Os incorporated on the Hf sublattice in monoclinic HfO2 (charge +2, spin 1, about C1 symmetry, nucleus: O with 1 Os at 1.93 Å and 2 Hf at 2.17 to 2.19 Å, 1.93 Å from the atom with the most spin) was studied in PBEsol on HSE06 geometries, where its a_iso(¹⁷O) equals -2.66 MHz, its ¹⁷O anisotropic hfi parameter (A∥ − a)/2 equals -10.4 MHz, its quadrupolar coupling constant χ of oxygen-17 equals -5.38 MHz and its Voronoi spin population of the atom equals 0.196 electrons.
Zn incorporated on the Al sublattice paired with N incorporated on the O sublattice in α-Al2O3 (charge +1, spin 1/2, about C1 symmetry, nucleus: O with 3 Al at 1.83 to 1.94 Å and 1 Zn at 2.01 Å, 2.99 Å from the atom with the most spin) was studied in HSE06 (remark: this charge is never the stable one), where its a_iso(¹⁷O) equals -8.57 MHz, its ¹⁷O anisotropic hfi parameter (A∥ − a)/2 equals -4.69 MHz, its quadrupolar coupling constant χ of oxygen-17 equals 1.97 MHz, its electric field gradient asymmetry parameter equals 0.62, its Voronoi spin population of the atom equals 0.025 electrons and its atomic s spin population ρs (PAW sphere) equals 0.001 electrons.
F incorporated on the O sublattice paired with Cl incorporated on the O sublattice in monoclinic ZrO2 (P2_1/c) (charge +1, spin 1/2, on the O site with 3 Zr at a mean 2.09 Å and the O site with 3 Zr at a mean 2.09 Å, about C1 symmetry, nucleus: O with 4 Zr at 2.17 to 2.26 Å, 2.17 Å from the atom with the most spin) was studied in DD-PBE0 on HSE06 geometries, where its a_iso(¹⁷O) equals -0.33 MHz, its ¹⁷O anisotropic hfi parameter (A∥ − a)/2 equals -2.93 MHz, its quadrupolar coupling constant χ of oxygen-17 equals -1.04 MHz and its Voronoi spin population of the atom equals 0.037 electrons.
Within HSE06, Si incorporated on the Hf sublattice paired with C incorporated on the O sublattice in HfZrO4 (Pc) (polar orthorhombic phase, Hf and Zr in alternate (001) planes, charge +1, spin 1/2, on the O site with 2 Hf and 1 Zr at a mean 2.11 Å, about C1 symmetry, nucleus: O with 2 Zr at 2.02 to 2.16 Å and 1 Hf at 2.08 Å, 2.78 Å from the atom with the most spin) is found to have an a_iso(¹⁷O) of -8.91 MHz, a ¹⁷O anisotropic hfi parameter (A∥ − a)/2 of -3.62 MHz, a quadrupolar coupling constant χ of oxygen-17 of 1.55 MHz, an electric field gradient asymmetry parameter of 0.42, a Voronoi spin population of the atom of 0.023 electrons and an atomic s spin population ρs (PAW sphere) of 0.001 electrons.
Within r2SCAN on HSE06 geometries, Ti incorporated on the Mg sublattice paired with Sc incorporated on the Mg sublattice in MgO (charge 0, spin 3/2, about C2v symmetry, nucleus: O with 5 Mg at 2.07 to 2.11 Å and 1 Ti at 2.23 Å, 2.23 Å from the atom with the most spin, mean of 2 alike) (remark: in a test radical the isotropic part was over 25% off the all-electron value) is found to have an a_iso(¹⁷O) of -0.74 MHz and a ¹⁷O anisotropic hfi parameter (A∥ − a)/2 of 0.55 MHz.
Mg incorporated on the Ga sublattice paired with F incorporated on the O sublattice in beta-Ga2O3 (C2/m) (charge +1, spin 1/2, on the O site with 3 Ga at a mean 1.91 Å and the Ga site with 6 O at a mean 2.00 Å, about C1 symmetry, nucleus: O with 3 Ga at 1.84 to 1.97 Å, 3.04 Å from the atom with the most spin) was studied in HSE06, where its a_iso(¹⁷O) equals -3.91 MHz, its ¹⁷O anisotropic hfi parameter (A∥ − a)/2 equals -4.04 MHz, its quadrupolar coupling constant χ of oxygen-17 equals 4.67 MHz, its electric field gradient asymmetry parameter equals 0.45, its Voronoi spin population of the atom equals 0.021 electrons and its atomic s spin population ρs (PAW sphere) equals 0.001 electrons.